Calculated properties

[HSE06 at r2SCAN's lattice] cubic diamond (C), (B_C + Mg_C) complex, charge state +1, C_3v symmetry: average distance between the defect B atom and 3 neighboring C atoms = 1.525 angstrom
[PBEsol at r2SCAN's lattice] 4H-CSi, (B_Si + S_C) complex, 4H structure, net charge 0, C3v-symmetric geometry: average distance between the defect B atom and 3 neighboring C atoms = 1.686 angstrom